Computed values

HfTaB3 (Cmcm), (101) surface by DFT (r2SCAN) -> surface energy 3.18 J/m2
D024 Pd3Th(10-10) surface by DFT (r2SCAN) -> surface energy 1.46 J/m2
hexagonal In3Ni2Y3(21-31) surface (P-62m, #189), spin-paired calculation by DFT (r2SCAN) -> surface energy 1.22 J/m2
cubic SnSi7(100) surface (P-43m, #215) by DFT (r2SCAN) -> surface energy 1.36 J/m2
orthorhombic W7NbRh16O48(100) surface (Fmmm, #69) by DFT (r2SCAN) -> surface energy 1.36 J/m2
triclinic Zn15CaSi8O32(121) surface (P1, #1) by DFT (r2SCAN) -> surface energy 0.79 J/m2
orthorhombic Mg4Sr3Ge4(011) surface (Immm, #71) by DFT (r2SCAN) -> surface energy 0.81 J/m2
S8O (Pca21), (110) surface by r2SCAN+rVV10 -> surface energy 0.14 J/m2
ThOs2SiC (Cmcm), (112) surface by DFT (r2SCAN) -> surface energy 1.76 J/m2
tetragonal CdAg2SiTe4(102) surface (I-4, #82) by r2SCAN+rVV10 -> surface energy 0.44 J/m2
tetragonal CdNd2Sb4(112) surface (P-4m2, #115) by r2SCAN+rVV10 -> surface energy 0.84 J/m2
monoclinic MnCoCa3O6(010) surface (C2/c, #15) by r2SCAN+U+rVV10 -> surface energy 1.35 J/m2
rhombohedral WMn3O6(01-12) surface (R-3, #148) by r2SCAN+U+rVV10 -> surface energy 1.13 J/m2
alpha-Ga2O3 (R-3c), (10-17) surface by DFT (r2SCAN) -> surface energy 1.49 J/m2
tetragonal Y5Si4(101) surface (P41212, #92) by DFT (r2SCAN) -> surface energy 1.21 J/m2
monoclinic P4O8 (diphosphorus tetroxide) (C2/c, #15), (100)-oriented surface by r2SCAN+rVV10 -> surface energy 0.25 J/m2
orthorhombic Co6FeMn5(001) surface (Cmmm, #65) by DFT (r2SCAN) -> surface energy 2.26 J/m2
orthorhombic Nb3Sc2Si3(110) surface (Cmcm, #63) by DFT (r2SCAN) -> surface energy 2.03 J/m2
cubic W3V(111) surface (Fm-3m, #225) by DFT (r2SCAN) -> surface energy 3.77 J/m2
rhombohedral Mo2TaTi2(01-12) surface (R-3m, #166) by DFT (r2SCAN) -> surface energy 2.69 J/m2
pyrite-type CdSe2(511) surface by DFT (r2SCAN) -> surface energy 0.37 J/m2
tetragonal Rh2NdP2(103) surface (P4/nmm, #129) by DFT (r2SCAN) -> surface energy 1.21 J/m2
triclinic NbTi8Al7N16(132) surface (P-1, #2) by DFT (r2SCAN) -> surface energy 1.51 J/m2
rhombohedral La4Ba3O9(02-27) surface (R3, #146) by DFT (r2SCAN) -> surface energy 0.73 J/m2
triclinic Nb3K2F9(100) surface (P-1, #2) by DFT (r2SCAN) -> surface energy 0.24 J/m2
triclinic MoTmO4(001) surface (P-1, #2) by DFT (r2SCAN) (remark: perhaps lowered by a distortion) -> surface energy 1.44 J/m2
hexagonal Ti3Zr(11-22) surface (P63/mmc, #194) by DFT (PBEsol) -> surface energy 2.14 J/m2
monoclinic Au4Mg5Ge(510) surface (C2/m, #12) by DFT (r2SCAN) -> surface energy 0.82 J/m2
WC-type ruthenium monoboride(10-11) surface by r2SCAN+rVV10 -> surface energy 3.39 J/m2
Th3Pd2Si4 (C2/m), (112) surface by DFT (r2SCAN) -> surface energy 1.33 J/m2
orthorhombic SnCu2Te3(101) surface (Imm2, #44) by DFT (r2SCAN) -> surface energy 0.29 J/m2
Nb2Co3Ga (P63/mmc), (0001) surface by DFT (r2SCAN) -> surface energy 2.39 J/m2